Nb substituting for Hf (site 1 of 2) in Hf2InC (R3m) (1 in 14) was studied in r²SCAN+SOC, where its DOS within ~0.4 eV of E_F equals 0.296 states/eV per atom.
Within r²SCAN+D3(BJ)-ATM, orthorhombic WRuCu2Al6 (Amm2, no. 38) is found to have a DOS within ~0.4 eV of E_F of 0.437 states/eV per atom.
PbSn2HgTe4 (Pmmm) was studied in hybrid DFT (HSE06) (remark: doubtful), where its DOS within ~0.4 eV of E_F equals 0.151 states/eV per atom.
Within SG4, the v_Rh^0 defect (4-fold site) in tetragonal CaRh2Ge2 (P4/nmm, no. 129) (30 atoms per supercell) is found to have a DOS within ~0.4 eV of E_F of 0.483 states/eV per atom.
The v_Ti^0 defect (next to 1 N and 2 O) in tetragonal Ti8N4O (P-4m2, no. 115) (26 atoms per supercell) was studied in vdW-DF-cx, where its DOS within ~0.4 eV of E_F equals 0.603 states/eV per atom.
The Pt_Pd defect in orthorhombic Ba4PdAg3 (Pmm2, no. 25) (1-in-4 replacement) was studied in hybrid DFT (HSE06), where its DOS within ~0.4 eV of E_F equals 0.593 states/eV per atom.
Ca6YSe8 (I4/mmm) was studied in rev-vdW-DF2, where its DOS within ~0.4 eV of E_F equals 0.399 states/eV per atom.
Within DFT (LDA), tetragonal HfZrAu2 (P4mm, no. 99) is found to have a DOS within ~0.4 eV of E_F of 0.505 states/eV per atom.
Within r²SCAN+SOC, the Si_Ga defect (14-fold site) in cubic ScCoGa3 (Pm-3m, no. 221) (1-in-18 replacement) is found to have a DOS within ~0.4 eV of E_F of 0.434 states/eV per atom.
monoclinic CuNiO2 (C2/m, no. 12) was studied in DFT (LDA), where its DOS within ~0.4 eV of E_F equals 0.590 states/eV per atom, its spin polarization near E_F equals 48.48 % and its maximum local spin moment equals 0.617 μB.
Within r²SCAN+SOC, a neutral Ir-on-Ta antisite in LaTa2Ir2 (I4/mmm) (25-atom cell) is found to have a DOS within ~0.4 eV of E_F of 0.664 states/eV per atom.
Within DFT-PBEsol, the Ga_Zn defect in monoclinic Zn2Cr3O8 (C2/m, no. 12) (1-in-4 replacement) is found to have a DOS within ~0.4 eV of E_F of 0.467 states/eV per atom, a spin polarization near E_F of 99.99 %, a total spin magnetic moment of the cell of 13 μB and a maximum local spin moment of 1.935 μB.
The v_Au^0 defect (11-fold site) in monoclinic Au7Ag2In2 (C2/m, no. 12) (33 atoms per supercell) was studied in hybrid DFT (HSE06), where its DOS within ~0.4 eV of E_F equals 0.265 states/eV per atom.
Within DFT-PBEsol, the Ge_Si defect (9-fold site) in orthorhombic Sc2ZrNi4Si4 (Immm, no. 71) (12.5% Ge-doped) is found to have a DOS within ~0.4 eV of E_F of 0.508 states/eV per atom.
Within hybrid DFT (HSE06), the Pt_Fe defect in tetragonal Ta4FeP (P4/mcc, no. 124) (1-in-4 replacement) is found to have a DOS within ~0.4 eV of E_F of 0.487 states/eV per atom.
A neutral Te-on-Ge antisite in PdGeTe (P213) (24-atom cell) was studied in DFT (r2SCAN), where its DOS within ~0.4 eV of E_F equals 0.318 states/eV per atom.